Fe1 P2 Pt1 (P2₁/m, no. 11) was studied in PET-OMat-S (machine-learned potential), where its lowest Γ-point phonon frequency excluding acoustic modes (imaginary reported as negative) equals 10.27 1/cm.
Within vdW-DF-C09, Hf2PtS4Se2 (Cm) is found to have a computed energy gap of 0.9 eV.